Computed values

r²SCAN gives orthorhombic HfRhAs in No. 62 a G-modulus of 86 GPa and a Young's modulus (Y) of 224 GPa.

r²SCAN gives rhombohedral Rb2Zr(BO3)2 in No. 166 a G-modulus of 40 GPa and a Young's modulus (Y) of 101 GPa.

r²SCAN predicts that BaSrO2 in P4/mmm has a G-modulus of 44 GPa and a Young's modulus (Y) of 112 GPa.

r²SCAN gives sulvanite Cu3VS4 in P-43m a G-modulus of 28 GPa and a Young's modulus (Y) of 70 GPa.

r2SCAN+rVV10 predicts that trigonal MgSb2O6 (magnesium antimonate) in No. 162 has a G-modulus of 38 GPa and a Young's modulus (Y) of 95 GPa.

r²SCAN predicts that ScIn2Sn in P4/mmm (no spin) has a G-modulus of 19 GPa and a Young's modulus (Y) of 51 GPa.

r2SCAN+rVV10 predicts that tetragonal KInTe2 in No. 140 has a G-modulus of 14 GPa and a Young's modulus (Y) of 35 GPa.

r²SCAN predicts that orthorhombic W3ReB4 in No. 38 has a G-modulus of 187 GPa and a Young's modulus (Y) of 479 GPa.

r²SCAN gives Eu2Rh3IrAs4 in P-4m2 a G-modulus of 27 GPa and a Young's modulus (Y) of 74 GPa.

r²SCAN gives CeCu2Si2 in I4/mmm (no spin) a G-modulus of 79 GPa and a Young's modulus (Y) of 195 GPa.

GGA-PBE predicts that Ti5Nb2In2B10 in P3m1 has a G-modulus of 158 GPa and a Young's modulus (Y) of 373 GPa.

GGA-PBE predicts that Y2ScB4N in R-3m has a G-modulus of 151 GPa and a Young's modulus (Y) of 349 GPa.

r²SCAN gives rhombohedral NaReO3 in No. 167 a G-modulus of 89 GPa and a Young's modulus (Y) of 225 GPa.

r²SCAN gives hexagonal Zr6CoSn2 in No. 189 a G-modulus of 58 GPa and a Young's modulus (Y) of 149 GPa.

r2SCAN+rVV10 gives orthorhombic Ra2HgBi2 in No. 36 a G-modulus of 13.4 GPa and a Young's modulus (Y) of 34.6 GPa.

r2SCAN+rVV10 gives monoclinic AgIn3Sb2Te2 in No. 8 a G-modulus of 16 GPa and a Young's modulus (Y) of 43 GPa.